compound & symmetry & method & average electron effective mass [m_0] \\
\hline
AlInB₂N₄ & P3m1, no. 156 & DFT-r2SCAN & 0.52 \\